Calculated properties

compound  system  theory  remark  result
CoSi2 (fluorite, C1), Σ11 (113)[1-10] symmetric tilt GB, Co on Si site  one antisite atom per 0.94 nm²  RPBE  not checked against measurements; the fracture surfaces are metastable  Rice-Wang change in work of separation per antisite atom, with the antisite atom at its most stable site on either fracture surface (negative = embrittling) -0.43 eV
Al-site Ni at the coincidence interface of NiAl(110) on O-terminated α-quartz SiO2(0001)  one antisite in an interface area of 1.74 nm², surface-cell ratio 15:8, relative rotation 30°, mismatch accommodated in SiO2 (2.9%, 0.8%)  DFT-PBEsol  the same calculation in r2SCAN missed its lab check; an idealized interface, with no sites tried inside the SiO2; the partner has distorted; the conductor would break within itself first; the fracture surfaces are metastable; the bare oxygen-rich face may have a lower form  Rice–Wang ΔW_sep per antisite atom, antisite on the NiAl fracture surface (negative = embrittling) -0.39 eV
Si substituting for Co at the coincidence interface of B20 CoSi(001) with Ti-terminated TiN(111)  one antisite atom per 1.15 nm², matched at 6:15 surface cells, rotated by 0°, TiN strained by 1.5% and -2.4%  DFT-r2SCAN  this method missed its lab check; an idealized interface, with no sites tried inside the TiN; the host has moments that may be an artifact; the interface was relaxed in a higher electronic state; the conductor would break within itself first  Rice–Wang ΔW_sep per antisite atom, antisite on the TiN fracture surface (negative = embrittling) -0.41 eV; ΔW_sep per area (antisite on the TiN fracture surface) -0.06 J/m²
NiSi2 (fluorite, C1), Σ11 (113)[1-10] symmetric tilt GB, Ni on Si site  one antisite atom per 0.72 nm²  RPBE  not checked against measurements  Rice-Wang change in work of separation per antisite atom, with the antisite atom at its most stable site on either fracture surface (negative = embrittling) 0.50 eV
Si substituting for Co at the coincidence interface of B20 CoSi(001) with two sheets of graphene  4:15 surface-cell matching with a 15° twist, graphene strained in plane by 0.8% and -3%, one antisite per 0.77 nm²  r2SCAN+rVV10  the same calculation in r2SCAN missed its lab check; an idealized interface, with no sites tried inside the graphene; may not be fully relaxed; the host has moments that may be an artifact; the interface was relaxed in a higher electronic state  Rice–Wang ΔW_sep per antisite atom, antisite on the CoSi fracture surface (negative = embrittling) -0.13 eV; ΔW_sep per area (antisite on the CoSi fracture surface) -0.03 J/m²
Si substituting for Co at the B20 CoSi(001)/O-terminated α-quartz SiO2(0001) coincidence interface  one antisite in an interface area of 1.54 nm², surface-cell ratio 8:7, relative rotation 0°, mismatch accommodated in SiO2 (2.9%, 1.8%)  DFT-r2SCAN  this method missed its lab check; an idealized interface, with no sites tried inside the SiO2; the partner has distorted; the host has moments that may be an artifact; the interface was relaxed in a higher electronic state; the conductor would break within itself first; the fracture surfaces are metastable; the bare oxygen-rich face may have a lower form  Rice–Wang ΔW_sep per antisite atom, antisite on the CoSi fracture surface (negative = embrittling) -0.29 eV; ΔW_sep per area (antisite on the CoSi fracture surface) -0.03 J/m²
Si substitution for Mo at the (114)[1-10] symmetric tilt GB in C11b-type MoSi2  one antisite atom per 0.81 nm²  DFT-PBEsol  not checked against measurements; the fracture surfaces are metastable  Rice-Wang Δ(2γ_int) per antisite atom, negative if embrittling, for the as-cleaved site of the antisite atom -3.42 eV
W substituting for Si at the coincidence interface of tetragonal WSi2(110) with Ta-terminated WC-type TaN(0001)  one antisite atom per 0.71 nm², matched at 4:9 surface cells, rotated by 0.2°, TaN strained by 3.1% and 2.3%  DFT-PBEsol  the same calculation in r2SCAN missed its lab check; an idealized interface, with no sites tried inside the TaN; the conductor would break within itself first  Rice–Wang ΔW_sep per antisite atom, antisite on the TaN fracture surface (negative = embrittling) 2.59 eV
TiSi2 (Strukturbericht C54), (011) twin boundary, Ti on Si site  one antisite atom per 1.13 nm², with a the shortest axis and c the longest  RPBE  not checked against measurements; the fracture surfaces are metastable  Rice-Wang change in work of separation per antisite atom, with the antisite atom at its most stable site on either fracture surface (negative = embrittling) -0.77 eV